Simulation summary

Within PBE, hexagonal ordered W0.5Mo0.5Co3 [P-6m2] is found to have a net spin moment of 0.2 μB per atom.